The band of the rock of CH3 bonded to N (mixed with the antisymmetric deformation of CH3 bonded to N; the highest in wavenumber of 4 such; one mode per cell) at the reacting site after the step O-H* + O-Hf(C5H5)(NMe2)2* → (O)2Hf(C5H5)(NMe2)* + HNMe2 (earlier: HfCp(NMe2)3 binds at O-H and loses NMe2 as HNMe2) on amorphous SiO2 surface model (OH coverage = 4.1 nm⁻²) (cell area 1.5 nm²) was studied in r²SCAN+rVV10 (remark: one small patch, and a learned potential made the glass; the product may have lower forms), where its participation of the named motion in the band equals 72 %.
Within r²SCAN+rVV10, the removal of one surface atom as H2O(g) on hydroxylated wurtzite ZnO(0001), with 5.6 bridging OH per nm², after adsorbing 3.7 HF per nm² (1.08 nm² cell) (remark: not checked against measurements; a rebuilt layer, which a real surface needn't reach; an upper bound; the polar slab has an unscreened field) is found to have an energy of removal at the most favourable site found, using surface ligands where any are needed of 1.46 eV.
Ta at the Cu(111)/TaN(0001) coincidence interface with N-terminated WC-type TaN (most open Cu site substituted (one solute per 0.66 nm²), 4:3 commensurate cells, misorientation 30°, TaN strains -0.6% and -0.6%) was studied in DFT-r2SCAN (remark: not checked against measurements; an idealized interface, with no sites tried inside the TaN; the two sides sheared, so it depends on the coverage), where its segregation energy relative to a substitutional site in bulk Cu (negative = favorable segregation) equals 0.03 eV.
Within detailed balance with unit sticking on RPBE//rev-vdW-DF2, CHCCHCHCCH/Ru(10-11) (remark: the same calculation in rev-vdW-DF2 missed its lab check on binding energies) is found to have a log10(k_d/s⁻¹) for desorption at 200 °C of -32.0, a log10(k_d/s⁻¹) for desorption at 300 °C of -22.9 and a log10(k_d/s⁻¹) for desorption at 400 °C of -16.5.